We ran PBE0-D3(BJ) on r2SCAN+rVV10 geometries on the reaction Al-O + H2 → Al-H + H-O of one molecule with one Al-O bond in glassy Al2SiO5 (attack on Al bonded to 4 O, cleaving one typical 1.74 Å bond to O that links 3 Al, at 100° and 129° to that bond) (remark: a learned potential made the glass) and found that its theoretical Γ-point band gap of the cell before the molecule is introduced is 6.47 eV and its theoretical Γ-point electronic gap of the cell in the initial state (molecule in place, not yet reacted) is 6.54 eV.

When Mg on Hf's site next to interstitial Cu in monoclinic HfO2 [P21/c] (charge +2, spin 1/2, about C1 symmetry, nucleus: O with 3 Hf at 2.05 to 2.14 Å, 2.64 Å from the atom with the most spin) is calculated with r2SCAN on HSE06 geometries (remark: in a test radical the isotropic part was over 25% off the all-electron value), the isotropic part of the ¹⁷O hyperfine tensor is -18.0 MHz and the axial component of the ¹⁷O hyperfine tensor, (A∥ − A_iso)/2 is -18.6 MHz.

When the complex formed by cadmium at the gallium position and a missing gallium atom in wurtzite gallium mononitride (spin state with total moment 0 μB for defect charge 0 and 1 μB for defect charge -1, metastable form of the defect at charge -1) is calculated with r2SCAN + one-dimensional multiphonon theory with HSE06 coupling (remark: the same atoms are lower as another defect; a lower electronic state was found; other routes probably dominate; such values missed their lab check badly, and real capture can be far faster), the hole trapping cross-section at 300 K, direct multiphonon mechanism, trap charge -1 before capture is 5.5e-16 cm².

When the reaction of aqueous HF plus H3O⁺ that breaks the Nb–N bond in a NbO(OH)2-NHNbO(OH)2 cluster representing the oxidized surface of niobium nitride (via initial addition of the incoming ligand to the metal, 1 M etchant as a preformed complex, 3 added explicit waters) is calculated with r2SCAN-D4/SMD//B3LYP-D4 (remark: this method missed its lab check; the metal has fewer neighbors than in many solids, so may react far more easily than its film; the metal may hold too few waters; ωB97M-V's barriers on metals are below measured ones; forms with a further bridge, which can be much lower, were left out), the ΔG‡ at 25 °C (maximum rise in G from the reactants or any prior minimum) is 31.7 kJ/mol and the decadic logarithm of the Eyring–Polanyi rate per bond in s⁻¹ at 25 °C with the pre-formed etchant complex at 1 mol dm⁻³ is 7.2.

We ran RPBE//rev-vdW-DF2 on Hf(NH2)(HF)F2* dissociation into Hf(NH2)F2* and HF* on the Hf/N-terminated HfN(100) surface (remark: freeing the products takes more than this barrier; a reactant or product has no intact minimum; the top lies below the separated reactants or products) and found that its forward activation barrier from the adsorbed reactant is -0.23 eV.

We ran rev-vdW-DF2 on HCOOH(a) → HCO(a) + OH(a) on Ru(10-15) precovered with 5.9 × 10¹⁴ C2H5/cm² (lateral cell area: 1.35 nm²) (remark: this method missed its lab check on clean surfaces' barriers; the layer rearranges into a higher form than its reference, and a lower one may exist; the layer has a lower arrangement that the search missed; the barrier may be too high, as the path starts above the reactants' lowest state; the search may have missed a lower arrangement of the layer) and found that its forward activation barrier from the adsorbed reactant is 0.69 eV.

We ran DFT (r2SCAN) on an O atom (bonded to 2 Ga and 1 Zn; to 3 Ga and 1 Zn without the defect; 3.19 Å from the defect) at an O vacancy holding one H (charge -1; as H on metal; the missing O was bonded to 3 Ga; nearest metals Ga at 1.9 Å, Ga at 2.0 Å, Ga at 2.5 Å, Ga at 2.9 Å and Zn at 3.0 Å) in amorphous gallium-zinc oxide (5:1 Ga:Zn) (remark: such values missed their lab check; a learned potential made the glass; metals trap two of the electrons; includes a lasting rearrangement of the glass) and found that its oxygen-17 quadrupolar coupling C_Q is 4.37 MHz and its ηQ is 0.53.

When a boron interstitial in zinc-blende boron nitride (net spin moment: 0 μB for charge +3, 1 μB for charge +2) is calculated with hybrid DFT (HSE06) (remark: one charge is never the lowest (negative U); one vibration describes it poorly; such values missed their lab check), the S (q = +3, from the q = +2 geometry) is 22, the effective phonon energy ħΩ in charge state +3, along the +3/+2 configuration coordinate is 98 meV, the effective phonon energy ħΩ in charge state +2, along the +3/+2 configuration coordinate is 76 meV and the emission linewidth at 0 K for hole capture by the +2 charge state is 0.58 eV.

We ran rev-vdW-DF2 on Al(dmap) adsorbed on Al-terminated Ni2Al3(10-11) (dmap: 1-dimethylamino-2-propoxide) and found that its C-N bond length of the adsorbed species is 1.48 angstrom.

We ran r2SCAN on HSE06 geometries on the complex formed by oxygen at the nitrogen position and zirconium at the aluminum position in w-aluminium nitride (charge +1, spin 1/2, about Cs symmetry, nucleus: Al with 4 N at 1.87 to 1.90 Å, 3.3 Å from the atom with the most spin) (remark: the isotropic part lacks core polarization) and found that its ²⁷Al Fermi contact coupling A_iso is 21.0 MHz and its axial part b of the aluminum-27 hyperfine interaction (A∥ = A_iso + 2b) is 1.57 MHz.

We ran DFT (r2SCAN) on Fe impurity at the coincidence interface of (111)-oriented Cu and (0001)-oriented Ru (A = 0.72 nm² per solute, coincidence lattice of 13:12 surface meshes, azimuthal rotation 16.1°, Ru strained by -2.7% and -2.7%) (remark: this method missed its lab check; an idealized interface, with no sites tried inside the Ru; the conductor would break within itself first) and found that its change in Griffith work of interfacial separation per solute atom (Rice-Wang, negative if embrittling), solute on the copper fracture surface is 0.38 eV and its change in work of separation per unit area (solute on the Cu fracture surface) is 0.08 J m⁻².

When interstitial O near the interface of Al2O3 on GaN(0001) (0.0 Å into the GaN from interface 2, the N face, (000-1), of GaN against Al2O3, bonded to 3 Ga at charge +2, bonded to 3 Al at charge -2) is calculated with HISS (remark: one site in one model; its depth differs with its charge; the same calculation in HSE06 missed its lab check), the Et − Ev (0/-2), GaN is 2.09 eV.

When RuH2(PF3)4(ads) → RuH2(PF3)3(ads) + PF3(ads) on the Al-terminated (100) surface of RuAl at a C2H5 precoverage of 4.3 nm⁻² (lateral cell area: 1.61 nm²) is calculated with harmonic transition-state theory on rev-vdW-DF2 (remark: this method missed its lab check on clean surfaces' barriers; the barrier may be too high, as the path starts above the reactants' lowest state; may be too fast, as any rise to the separated fragments isn't counted), the log10 of the reactive sticking probability at 300 °C, assuming no blocking by the layer is -14.3.

When the fourth transition state in the aqueous cleavage of the In-O bond of In(OH)2(H2O)-OSi(OH)3 (a cluster model of a silicate of In) by HF2⁻ (3 further explicit waters, etchant at 1 mol/L, a path on which the metal first binds the new group; at this point: In-O breaks) is calculated with ωB97M-V/SMD//B3LYP-D4, the Wiberg bond order (WBO) of the indium–oxygen bond to the leaving group is 0.06, the intrinsic atomic orbital (IAO) charge on the In center is 1.60 e and the IAO partial charge of the leaving oxygen atom is -0.90 e.

We ran RPBE at r2SCAN's lattice on N on P's site next to a vacancy of Ga in zinc-blende GaP [F-43m] (charge -3, C3v symmetry) and found that its ⟨d(N–Ga)⟩ (defect N, 3 neighbors, 64-site cell, 1 k-point) is 1.930 angstrom.

When a Ga atom (neighbours O at 1.83, 1.98, 2.10 and 2.21 Å; H at 1.56 Å; nearest metal Ga at 2.95 Å; 1.56 Å from the defect) at an O vacancy holding two H (charge 0; as two H on metals; the missing O was bonded to 3 Ga; nearest metals Ga at 1.9 Å, Ga at 2.3 Å, Ga at 2.4 Å, Ga at 2.9 Å and Ga at 3.0 Å) in amorphous indium-gallium oxide (1:2 In:Ga) is calculated with HSE06 ΔSCF on r2SCAN geometries (remark: not checked against measurements; a learned potential made the glass), the Ga 2p core-level binding energy shift relative to the Ga average in the defect-free film is -0.22 eV.

We ran r2SCAN with HSE06 band edges on interstitial Ni in Al7BN8 [Cm] (an ordered alloy) (remark: a lower state may be missing; less sure for a partly filled d or f shell; the host's gap may be too narrow) and found that its double donor level (2+/+) above Ev is 0.62 eV, its double donor level (2+/+) below Ec is 4.46 eV, its donor level (+/0) above Ev is 2.21 eV and its donor level (+/0) below Ec is 2.88 eV.

We ran PBEsol ΔSCF on r2SCAN+rVV10 geometries on a surface Ta atom (bonded to H and 5 N; 0.7 Å below the adsorbate-free surface's top heavy atom; one of 2 alike) beside intact adsorbed B2H6 on distorted form of the adsorbate-free c-TaN(100) surface (coverage = 0.65/nm2) (remark: its lab check passed, but had no case like this; the thin slab distorts; the surface is metastable, as it has a lower form; the slab is probably too thin, so it may be 0.4 eV off; at best metastable, as a reacted form is lower) and found that its Ta 4f7/2 binding energy shift relative to the substrate peak is -0.20 eV.

We ran harmonic transition-state theory on RPBE//rev-vdW-DF2 on the elementary step SiH3Cl* → SiH2Cl* + H* on the Si termination of tetragonal WSi2(112) at 6.4 nm⁻² Br precoverage (lateral cell area: 1.24 nm²) (remark: the layer has a lower arrangement that the search missed; the surface itself rearranges; the layer rearranges into a higher form than its reference, and a lower one may exist) and found that its log10 of the reactive sticking probability at 300 °C, assuming no blocking by the layer is -22.5.

When the aqueous cleavage of the Si-N bond of Si(OH)3-NH2 (a cluster model of silicon nitride) by HF (6 further explicit waters, etchant at 1 mol/L, associative path) is calculated with ωB97M-V/C-PCM//B3LYP-D4 (remark: this method missed its lab check; ωB97M-V's Si-N barriers are far below those from measured etch rates), the ΔG‡ at 25 °C (maximum rise in G from the reactants or any prior minimum) is 31.8 kJ/mol and the base-10 logarithm of the per-bond Eyring rate in s⁻¹ at 25 °C and an etchant concentration of 1 mol L⁻¹ is 7.2.

We ran HSE06 on r2SCAN geometries on an In atom (bonded to 5 O; 2.60 Å from the defect) at interstitial H (charge -1; as H on metal; nearest metals Zn at 1.7 Å, In at 1.8 Å, In at 2.6 Å, In at 3.3 Å and Ga at 3.7 Å) in amorphous In-Ga-Zn oxide (In:Ga:Zn = 3:2:1) (remark: such values missed their lab check, which had only other elements; a learned potential made the glass; usually not the lowest form at this charge) and found that its ¹¹⁵In quadrupole coupling C_Q (eQV_zz/h) is 293 MHz.

We ran HSE06 on r2SCAN+rVV10 geometries on (Mg, Mo) co-doped layered hexagonal GaN with 25% Mg and 8.33% Mo on the cation sites, layers held flat (fully relaxed, single Ga32Mg12Mo4N48 SQS) (remark: not checked against measurements; an electronic state is unsure; a structure has almost no gap, so the k-mesh may be too coarse) and found that its total energy relative to the wurtzite structure is 268.0 meV per formula unit.

We ran hybrid DFT (HSE06) on As substituting for Ga near the interface of HfO2 on GaAs(110) (distance into GaAs from interface 2 of 1.1 Å, interface 2 being the lower (110) face of GaAs against HfO2, neighbours 3 As + 1 O) (remark: one site in one model; shallow levels aren't counted; includes a wider rearrangement of the stack; the defect moves or rebonds away from this site) and found that its charge state with minimum formation energy at the GaAs VBM is 2 e and its thermodynamically stable charge state at EF = E_CBM in GaAs is -2 e.

When Cl* on Ir(111) with 4.8 pre-adsorbed AlCl* per nm² (lateral cell area: 1.03 nm²) is calculated with rev-vdW-DF2, the shortest interfacial Cl–Ir bond, adsorbate Cl to surface Ir is 2.48 angstrom.